Computed values

We ran RPBE at r2SCAN's lattice on C on Si's site next to interstitial K in alpha-quartz SiO2 (P3221) (charge 0, C1 symmetry, local vibrational mode: the highest of 3, mainly a stretch of O-C) (remark: its lab check passed, but had no case like this) and found that its harmonic wavenumber is 1320 cm^-1.

We ran rev-vdW-DF2 on the band of the Si-H stretch of SiH bonded to three Si (the lower in wavenumber of 2 such; one mode per cell) at the reacting site after the step Si-H* + SiMe3(NMe2) → Si-SiMe3* + HNMe2 on H-passivated Si(111) surface with one H bonded to each top-layer Si (1.2 nm² per periodic cell) (remark: the product may have lower forms) and found that its harmonic wavenumber is 2054 cm^-1.